2H-aluminium nitride, Co incorporated on the Al sublattice, charge 0, spin 2, about Cs symmetry, nucleus: Co with 4 N at 1.93 to 1.96 Å, part of the defect and with the most spin by HSE06 (remark: not checked against measurements) => CQ(⁵⁹Co) 207 MHz, asymmetry of the EFG tensor 0.06